Calculated properties

EtNH2 adsorbed on bare Ru(0001), coverage 0.99 per nm², intact by vdW-DF2 -> min. d(N–Ru), adsorbate N to surface Ru 2.30 Å